[rev-vdW-DF2] (CH3)3CN-precovered Mo(110) (2.9 (CH3)3CN per nm²) with adsorbed CH3O, 1.75 nm² cell: d_min(O–Mo), adsorbate O to surface Mo = 2.13 Å, intra-adsorbate C–H bond length = 1.10 Å, intra-adsorbate C–O bond length = 1.44 Å